First-principles data

| formula | system | method | defect formation energy [eV] |
|---|---|---|---|
| tetragonal IrV | neutral v_{Ir} defect, +0.75% biaxial (001) strain, 32-atom supercell, Ir-rich conditions | MACE-MPA-0 (machine-learned potential) | 3.14 |